Task: estimate the r2SCAN result for an O atom (bonded to 2 In, 1 Ga and 1 Zn at 1.88 to 2.41 Å) in reduced-density amorphous InGaZnO₄ (ρ = 5.53 g cm⁻³) (defect-free, quenched sample 3) (remark: such values missed their lab check; a learned potential made the glass).
Answer: quadrupole coupling C_Q of ¹⁷O 2.90 MHz and field-gradient asymmetry η 0.24